Computed values

Crystal	Symmetry	Case	Functional	net spin moment [μB per atom]
TiVO4	P-421m	(001)-plane biaxial strain: +1.5%, cell clamped out of plane	GGA-PBE	0.17
VSe2	-	2D slab, using the NbSe2 cell parameters	MS2	0.33
CsKMnF6	F-43m	using the CsRbMnF6 cell parameters	GGA-PBEsol	0.33
CuNiCl4	Cmmm	-	revPBE	0.17